PBE0-D3(BJ)/SMD//B3LYP-D4 gives the aqueous cleavage of the Ge-Si bond of GeH(SiH3)F-SiH3 (a cluster model of SiGe) by F⁻ (3 further explicit waters, etchant at 1 mol/L, an alternative to the lowest path found, direct path with no adduct) (remark: this method missed its lab check; rough, as a constrained structure stands in for a saddle; ωB97M-V's barriers for Ge and SiGe are far above those from measured etch rates) a Gibbs energy barrier at 25 °C (largest rise from the reactants or any minimum reached first) of 145.8 kJ/mol.
PBE0-D3(BJ)/SMD//B3LYP-D4 gives the cleavage of the Si–N bond in the silicon nitride model cluster Si(OH)3-NH2 by aqueous OH⁻ in the presence of N(CH3)4⁺ (3 further explicit waters, etchant at 1 mol/L, its parts already together, associative path) (remark: this method missed its lab check; ωB97M-V's Si-N barriers are far below those from measured etch rates) a Gibbs energy barrier at 25 °C (largest rise from the reactants or any minimum reached first) of 54.2 kJ/mol and a log10 of the Eyring rate per bond in s⁻¹ (25 °C, 1 mol/L of preassociated etchant) of 3.3.
r2SCAN + dilute-defect thermodynamics predicts that Si vacancy in MoSi2 (I4/mmm) (remark: not checked against measurements; may not be converged with the cell's size) has an effective formation energy at low temperature (stoichiometric crystal) of 2.46 eV.
r2SCAN+rVV10 gives (2,4-dimethylpentadienyl)(ethylcyclopentadienyl)ruthenium adsorbed on bare Mo(110) (coverage 0.89 per nm², intact) (remark: partly dissociated, with a bond stretched by over 18%) a deformation energy of the surface of 0.39 eV, a deformation energy of the adsorbate of 8.05 eV, an interaction energy of the deformed adsorbate and surface of -12.05 eV and a nonlocal dispersion term of the adsorption energy of -1.37 eV.
PBEsol on r2SCAN+rVV10 geometries predicts that a free-standing (101) film of 3 cation layers cut from tetragonal (P42/nmc) HfO2 (indexed on a 3.6 × 3.6 × 5.2 Å cell, with 4 H2O taken up on each face per 45 Å² cell) (remark: not checked against measurements; it may have no barrier to the lower form; only metastable) has an energy relative to the bulk monoclinic (P21/c) phase and free H2O at 0 K of -27.7 meV per cation.
rev-vdW-DF2 gives the C_S–V_S complex with the vacancy across the layer in free-standing monolayer 2H-WS2 (remark: not checked against measurements) a formation energy when neutral (from graphite and α-S) of 5.52 eV.
rev-vdW-DF2 predicts that Zn(N(CH3)2) adsorbed on W(110) (remark: this method missed its lab check) has a formation energy (against Zn(s), CH4(g), NH3(g) and H2(g)) of 0.56 eV.
DFT (LDA) predicts that α-PbO2-structured TiO2 with 1 S replacing O for every 8 formula units (stress-free) (remark: the same calculation in r2SCAN+rVV10 missed its lab check; functionals give different forms of the α-PbO2-type cell; these methods wrongly put other TiO2 phases below rutile; the α-PbO2-type cell's phonons weren't tested) has an energy relative to the rutile phase of -32.3 meV per formula unit.
ωB97M-V/SMD//B3LYP-D4 gives the aqueous cleavage of the Si-O bond of SiF2-O in the ring SiF2O(SiH2O)4 (a cluster model of SiO2) by OH⁻ (3 further explicit waters, etchant at 1 mol/L, associative path) (remark: this method missed its lab check) a gas-phase electronic part of the Gibbs energy barrier at 25 °C of 50.4 kJ/mol, a continuum solvation part of the Gibbs energy barrier at 25 °C of 23.8 kJ/mol, a zero-point part of the Gibbs energy barrier at 25 °C of -6.6 kJ/mol, a thermal enthalpy part of the Gibbs energy barrier at 25 °C of -1.5 kJ/mol and an entropic (-TΔS) part of the Gibbs energy barrier at 25 °C of 0.3 kJ/mol.
r2SCAN+rVV10//rev-vdW-DF2 gives CH2CHC_ad → CHCHC_ad + H_ad on TiSi2(021) (C49 phase, Si termination, axes b > c > a) (remark: the same calculation in rev-vdW-DF2 missed its lab check) an activation barrier from the adsorbed reactant of 1.01 eV.
rev-vdW-DF2 predicts that a 4-atom Mg cluster on Si(111), with one H on each top Si atom (lowest form found, unreacted with the surface) (remark: the same calculation in r2SCAN+rVV10 missed its lab check; a larger cell may hold a lower, longer shape; rests on an intact structure that is metastable against reacting with the surface) has a binding energy per atom against isolated adatoms (positive if bound) of 0.22 eV, an energy to detach one atom as an isolated adatom of 0.41 eV, an energy per atom relative to the bulk metal of 1.01 eV, a binding energy per atom against free atoms (positive if bound) of 0.37 eV and an energy to split into adsorbed clusters of 2 and 2 atoms of 0.68 eV.
B2GP-PLYP-D3(BJ)//ωB97X-D3(BJ) gives the dissociative attachment process e + Ti(SiCl3)Cl3 → Cl⁻ + Ti(SiCl3)Cl2 in the gas phase (remark: not checked against measurements) a thermochemical threshold energy at 0 K of 0.41 eV.
scalar-relativistic LDA predicts that an isolated pair of neutral F and K atoms (lowest electronic state found, relative to the separate atoms) (remark: not checked against measurements) has an interaction energy (1.5 Å apart) of -1.116 eV, an interaction energy (1.6 Å apart) of -3.080 eV and an interaction energy (1.8 Å apart) of -5.178 eV.
r2SCAN+rVV10 gives the band of the Al-N stretch of NH bonded to Al and Hf (mixed with the Hf-N stretch of NH bonded to Al and Hf; wag of NH2 bonded to Al and Hf; one mode per cell) at the reacting site after the step N-H* + HfCl4 → N-HfCl3* + HCl on AlN(10-10), with one NH2 on each top Al and one H on each top N (0.9 nm² cell) (remark: noisy force constants; the product may have lower forms) a Cartesian force constant between the bond's two atoms (along the bond) of 13.8 eV/Å² and a share of the named motion in the band of 25 %.
r2SCAN+rVV10 predicts that the reaction Co(CO)3(NO) → Co(CO)2(NO)* + CO on amorphous Si3N4 with 4.3 NH2 and 4.3 NH per nm² (1.16 nm² cell) (remark: this method missed its lab check on barriers; its edge-sharing tetrahedra may be unusually reactive; one patch of a glass that a learned potential made; the slab has a lower form) has a transition-state energy (relative to the separated reactants) of 0.57 eV.
HSE06 on r2SCAN geometries gives a Ga atom (bonded to 4 O; 3.48 Å from the defect) at interstitial H (charge -1; as H on metal; nearest metals Ga at 1.5 Å, Ga at 1.8 Å, Ga at 3.0 Å, Ga at 3.1 Å and Ga at 3.2 Å) in amorphous gallium zinc oxide with an atomic Ga:Zn ratio of 5:1 (remark: such values missed their lab check; a learned potential made the glass; usually not the lowest form at this charge) a quadrupole coupling C_Q of ⁷¹Ga of 14.1 MHz.
HSE06 on r2SCAN geometries predicts that an In atom (with a share of the trapped electrons; neighbours O at 2.09, 2.15, 2.22 and 2.28 Å; nearest metal In at 2.68 Å; 4.54 Å from the defect) at an O vacancy holding one H (charge -1; as H on metal; the missing O was bonded to 1 In, 1 Ga and 1 Zn; nearest metals Ga at 1.8 Å, Zn at 1.9 Å, In at 2.6 Å, Ga at 2.8 Å and Ga at 3.4 Å) in amorphous InGaZnO4 of low density (5.53 g/cm³) (remark: such values missed their lab check, which had only other elements; a learned potential made the glass; metals trap two of the electrons, and in HSE06 such forms are almost never as stable as charge +1) has a quadrupole coupling C_Q of ¹¹⁵In of -254 MHz and a field-gradient asymmetry η of 0.58.
DFT (r2SCAN) gives a Ga atom (bonded to 4 O; 3.58 Å from the defect) at an O vacancy holding two H (charge 0; as two H on metals; the missing O was bonded to 1 Ga and 3 Zn; nearest metals Zn at 1.7 Å, Zn at 1.9 Å, Zn at 1.9 Å, Ga at 2.4 Å and In at 3.5 Å) in a-In–Ga–Zn–O with cation ratio In:Ga:Zn = 1:2:1 (remark: such values missed their lab check; a learned potential made the glass; includes a lasting rearrangement of the glass) a quadrupole coupling C_Q of ⁷¹Ga of 15.5 MHz and a field-gradient asymmetry η of 0.38.
PBE0-D3(BJ)//ωB97X-D3(BJ) predicts that gaseous CoF2 (name: cobalt difluoride) (remark: not checked against measurements) has a vertical ionization energy of 11.25 eV, an adiabatic ionization energy of 11.02 eV, a vertical electron affinity of 1.80 eV, an adiabatic electron affinity of 1.83 eV and an anion vertical detachment energy of 1.97 eV.
DFT (PBEsol) predicts that Al on Ru's site in hcp Ru (P63/mmc) (remark: this method missed its lab check) has a lowest principal value of the elastic dipole (positive if it expands the crystal) of 0.5 eV, a middle principal value of the elastic dipole (positive if it expands the crystal) of 0.5 eV and a highest principal value of the elastic dipole (positive if it expands the crystal) of 3.9 eV.
r2SCAN+rVV10 predicts that the reaction Si-N + HCl → Si-Cl + H-N of one molecule with one Si-N bond in amorphous SiOCN network in which 11% of the atoms are hydrogen (simulation cell Si40O40N18C10H14) (at one 1.81 Å bond picked as typical, with the attacked Si bonded to 2 O and 2 N, and the leaving N to 3 Si at angles of 106° and 127° to the bond, in the product) (remark: the glass is a bond-switching model) has a Bader charge of the attacked Si of 3.13 e, a Bader charge of the leaving N of -2.02 e, a Bader charge of the molecule's Cl of -0.72 e and a Bader charge of the transferred H of 0.47 e.
rev-vdW-DF2 predicts that the band of the antisymmetric Ge-H stretch of GeH3 bonded to Si (4 modes per cell) at the reacting site after the step Ge2H6(g) → GeH3* + GeH3* (at the two atoms of one dimer (bare Si and bare Si)) on Si0.25Ge0.75(001)(2×1) with chemisorbed H on all spectator sites (2.5 nm² cell) (remark: not checked against measurements; the product may have lower forms) has an infrared intensity (per cell, field normal to the surface) of 18 km/mol.
PBEsol ΔSCF on r2SCAN+rVV10 geometries predicts that an O atom (bonded to 3 Co of the surface) of reacted N2O (split into N2 (on Co) and O (on Co)) on bare Co(0001) (coverage 1.19 per nm²) (remark: not checked against measurements; other products may be lower) has a core-level O 1s binding-energy shift (relative to O bonded to N in gaseous N2O, after adding the adsorbate-free surface's work function) of -6.99 eV.
B2GP-PLYP-D3(BJ)//ωB97X-D3(BJ) gives gas-phase dissociative attachment (e + SiF3(NH2) → NH2 + SiF3⁻) (remark: not checked against measurements) a thermochemical threshold energy at 0 K of 2.72 eV.